{"compound": "CaVMnP2", "space_group": "I-4m2", "method": "r2SCAN", "log moment slope with log volume": 0.85, "hydrostatic bulk modulus [GPa]": 56.1}